[HSE06] Sr4SiAs4 [P-43n]: calculated lowest direct bandgap = 1.73 eV, calculated band gap with SOC = 1.63 eV
[r2SCANh] LiLa3Ti2O9 [P2_1/c]: calculated lowest direct bandgap = 4.44 eV, calculated band gap with SOC = 4.42 eV, density = 6.06 g/cc, decomposition energy ΔE_d (compound minus competing phases) = -13 meV per atom
[HSE06] CuAlGeS4 [I-4]: calculated lowest direct bandgap = 3.09 eV
[HSE06] NdGaTe2 [P21/m] (remark: 4f levels left out): calculated lowest direct bandgap = 1.36 eV
[HSE06] La2O2(SO4) [C2/c]: calculated lowest direct bandgap = 6.98 eV; vs observed: band gap 5.3 eV (monoclinic)
[HSE06] CaAl2Si2-type BaMg2As2: calculated lowest direct bandgap = 2.22 eV, calculated band gap with SOC = 1.56 eV
[HSE06] BaSr2UN4 [Fmm2]: calculated lowest direct bandgap = 2.37 eV
[HSE06] K3Se5 [P1]: calculated lowest direct bandgap = 1.70 eV, calculated band gap with SOC = 1.61 eV